First-principles data

1. Y2RhGa3 (P63/mmc): DFT (PBEsol) lowest q = 0 optical phonon frequency ν_opt (minus sign if imaginary) 82.69 cm-1
2. Ag7Cu3 (P4mm): PET-OMAD-S (machine-learned potential) lowest q = 0 optical phonon frequency ν_opt (minus sign if imaginary) 42.79 cm-1
3. Mn4AuC2As (P-6m2): MACE-MPA-0 (machine-learned potential) lowest q = 0 optical phonon frequency ν_opt (minus sign if imaginary) 31.62 cm-1
4. ZrAuCu (P-6m2): MACE-MPA-0 (machine-learned potential) lowest q = 0 optical phonon frequency ν_opt (minus sign if imaginary) 76.51 cm-1
5. GaTaO4 (Pbcn): DFT (PBEsol) lowest q = 0 optical phonon frequency ν_opt (minus sign if imaginary) 81.80 cm-1
6. Hf4AuZnN2 (P-6m2): DFT (PBEsol) lowest q = 0 optical phonon frequency ν_opt (minus sign if imaginary) 44.87 cm-1
7. ScIrBi (F-43m): DFT-LDA lowest q = 0 optical phonon frequency ν_opt (minus sign if imaginary) 128.1 cm-1
8. Hf4GeC2P (P-6m2): PET-OMat-S (machine-learned potential) lowest q = 0 optical phonon frequency ν_opt (minus sign if imaginary) 71.72 cm-1
9. LaZn5Ga2 (Immm): DFT (PBEsol) lowest q = 0 optical phonon frequency ν_opt (minus sign if imaginary) -29.69 cm-1
10. Zr6Zn5In (Immm): SevenNet-l3i5 (machine-learned potential) lowest q = 0 optical phonon frequency ν_opt (minus sign if imaginary) 65.78 cm-1
11. Fe2Al (P-3m1): DFT-LDA lowest q = 0 optical phonon frequency ν_opt (minus sign if imaginary) 199.8 cm-1
12. TiCu2 (P63/mmc): DFT (PBEsol) lowest q = 0 optical phonon frequency ν_opt (minus sign if imaginary) 93.30 cm-1
13. TiPd5Cu2 (I4/mmm): DFT (PBEsol) lowest q = 0 optical phonon frequency ν_opt (minus sign if imaginary) 119.4 cm-1
14. Ti7Sn4 (R-3m): PET-OMAD-S (machine-learned potential) lowest q = 0 optical phonon frequency ν_opt (minus sign if imaginary) 69.81 cm-1
15. Ag2SiSeTe2 (Cmc21): DFT (PBEsol) lowest q = 0 optical phonon frequency ν_opt (minus sign if imaginary) 22.70 cm-1
16. Y3ZnAl2 (P-3m1): MACE-MPA-0 (machine-learned potential) lowest q = 0 optical phonon frequency ν_opt (minus sign if imaginary) 60.78 cm-1
17. Hg4ZnS5 (I-4m2): Stillinger-Weber (force field) lowest q = 0 optical phonon frequency ν_opt (minus sign if imaginary) 35.26 cm-1
18. LaAu2ZnGa2 (P-3m1): DFT (PBEsol) lowest q = 0 optical phonon frequency ν_opt (minus sign if imaginary) 56.57 cm-1
19. Cr2Pd6Ni (Fmmm): DFT (PBEsol) (remark: not the ground state) lowest q = 0 optical phonon frequency ν_opt (minus sign if imaginary) 114.7 cm-1
20. Ti3Pt2NiSi3 (P3m1): PET-OMat-S (machine-learned potential) lowest q = 0 optical phonon frequency ν_opt (minus sign if imaginary) 79.50 cm-1
21. Pt2PdNi6 (P42/mnm): PET-OMat-S (machine-learned potential) lowest q = 0 optical phonon frequency ν_opt (minus sign if imaginary) 59.27 cm-1
22. Fe2Ni (Cmcm): PET-OMat-S (machine-learned potential) lowest q = 0 optical phonon frequency ν_opt (minus sign if imaginary) 150.7 cm-1
23. NbZnGa (P4/nmm): DFT (PBEsol) lowest q = 0 optical phonon frequency ν_opt (minus sign if imaginary) 88.17 cm-1
24. Ta4MoC4 (I4/m): PET-OMAD-S (machine-learned potential) lowest q = 0 optical phonon frequency ν_opt (minus sign if imaginary) 60.80 cm-1